tetragonal W2Mo (P4/mmm) | EAM (force field) | cell volume per atom: 15.9 Å^3/atom
orthorhombic BeCd4Se3Te2 (Imm2), at 1 GPa | DFT-HSE06 | cell volume per atom: 28.1 Å^3/atom